FePd (iron palladium) in R$\bar{3}$m by PBE -> volume 13.9 Å³ per atom
cubic Ca3AsBr3 in Pm-3m by LAK -> volume 30.2 Å³ per atom
GaIn$_3$Te$_4$ in I422 by PET-OMat-S (machine-learned potential) -> volume 32.6 Å³ per atom
Au2Ag in P-3m1 by EAM (force field) -> volume 16.9 Å³ per atom